HCOO(ads) → CO2(ads) + H(ads) on the Ru(0001) surface was studied in r²SCAN+rVV10//rev-vdW-DF2 (remark: not checked against measurements), where its energy of reaction with all species adsorbed separately equals 0.12 eV.